First-principles data

tetragonal SnMgCuAgTe4 [I-4], uniaxial [001] strain of -2%
functional: r2SCAN
avg. transverse strain εT: 0.788 %

rhombohedral Al3PdZr2 [R-3m], uniaxial [1-100] strain of +1.5%
functional: r2SCAN
avg. transverse strain εT: -0.319 %

trigonal lithium indium telluride (LiInTe2) [P-3m1], uniaxial [11-20] strain of +1.5%
functional: HSE06
avg. transverse strain εT: -0.462 %

hexagonal SnHgSr [P63mc], uniaxial [0001] strain of -1%
functional: r2SCAN
avg. transverse strain εT: 0.221 %

rhombohedral AlPtSr2 [R3m], uniaxial [11-20] strain of +1%
functional: r2SCAN
avg. transverse strain εT: -0.366 %

hexagonal ordered Mg0.5Zn0.5O [P-6m2], uniaxial [1-100] strain of +0.8%
functional: r2SCAN
avg. transverse strain εT: -0.311 %

rhombohedral PbZrCaSrO6 [R3], uniaxial [1-100] strain of +1.6%
functional: r2SCAN
avg. transverse strain εT: -0.529 %

In2Ga2As3Sb [P3m1], -0.8% uniaxial strain along [1-100]
functional: r2SCAN
avg. transverse strain εT: 0.216 %

rhombohedral AlGa3P2Sb2 [R3m], uniaxial [11-20] strain of +2.4%
functional: r2SCAN
avg. transverse strain εT: -0.590 %

orthorhombic CuMgO2 [Cmme], uniaxial [010] strain of +1.5%
functional: r2SCAN
avg. transverse strain εT: -0.599 %

tungstenite (tungsten disulfide) [P63/mmc], uniaxial [1-100] strain of -4.5%
functional: r²SCAN+D3(BJ)
avg. transverse strain εT: 0.889 %

In [I4/mmm], -0.8% uniaxial strain along [110]
functional: r2SCAN
avg. transverse strain εT: 0.247 %

tetragonal ZnRu3V2 [P4/mmm], uniaxial [001] strain of -0.8%
functional: r2SCAN
avg. transverse strain εT: 0.231 %

tetragonal PbLi2GeS4 [I-42m], uniaxial [001] strain of -2.4%
functional: r2SCAN
avg. transverse strain εT: 0.729 %

rhombohedral WIn6O12 [R-3], uniaxial [0001] strain of -2.4%
functional: r2SCAN
avg. transverse strain εT: 0.834 %

trigonal GaIn2As2Sb [P3m1], uniaxial [0001] strain of +1.6%
functional: r2SCAN
avg. transverse strain εT: -0.356 %

tetragonal rutile vanadium dioxide, uniaxial [110] strain of +1%
functional: r2SCAN
avg. transverse strain εT: -0.144 %

rhombohedral GeBiTe3 [R-3], uniaxial [1-100] strain of +1.5%
functional: r²SCAN+D3(BJ)
avg. transverse strain εT: -0.500 %

rhombohedral ordered HgSe0.8Te0.2 [R3m], uniaxial [0001] strain of -1.2%
functional: r2SCAN
avg. transverse strain εT: 0.373 %

AlAs [P42/mnm], -2.4% uniaxial strain along [110]
functional: r2SCAN
avg. transverse strain εT: 0.696 %

MgO [P42/mnm], -1.5% uniaxial strain along [110]
functional: r2SCAN
avg. transverse strain εT: 0.349 %

rhombohedral Mo2BaK2O8 [R-3m], uniaxial [1-100] strain of -2%
functional: r2SCAN
avg. transverse strain εT: 0.621 %

Bi2Te3-type indium(III) telluride [R-3m], uniaxial [0001] strain of +2.4%
functional: r²SCAN+D3(BJ)
avg. transverse strain εT: -0.375 %

wurtzite silicon carbide, uniaxial [11-20] strain of +1%
functional: r2SCAN
avg. transverse strain εT: -0.129 %

Ti3S3Se2Te [R3], +1.2% uniaxial strain along [0001]
functional: r²SCAN+D3(BJ)
avg. transverse strain εT: -0.076 %

rhombohedral ordered CdS0.2Te0.8 [R3m], uniaxial [1-100] strain of +0.8%
functional: HSE06
avg. transverse strain εT: -0.260 %

rhombohedral HfZnO3 [R3c], uniaxial [1-100] strain of +1.5%
functional: r2SCAN
avg. transverse strain εT: -0.489 %

tetragonal Hf2GeN4 [I-42d], uniaxial [001] strain of +2.4%
functional: r2SCAN
avg. transverse strain εT: -0.545 %

SnS2 [R-3m], +3% uniaxial strain along [1-100]
functional: r²SCAN+D3(BJ)
avg. transverse strain εT: -0.784 %

trigonal CoSrO6Br [P312], uniaxial [0001] strain of +0.5%
functional: r2SCAN
avg. transverse strain εT: -0.087 %

SnSiC [P-3m1], -1.5% uniaxial strain along [1-100]
functional: r2SCAN
avg. transverse strain εT: 0.262 %

trigonal MoNbS3Se [P3m1], uniaxial [11-20] strain of +1.5%
functional: r²SCAN+D3(BJ)
avg. transverse strain εT: -0.327 %